{"compound": "monoclinic HfO2", "space_group": "P21/c", "system": "W on Hf's site next to interstitial H, net spin 2 μB at charge +1 and 1 μB at charge 0, in a metastable form at charge +1", "method": "r2SCAN", "remark": "the spin is unsure; a lower electronic state was found; such energies were too low in their lab check", "vertical photoionization energy (electron release from charge 0) [eV]": 4.56}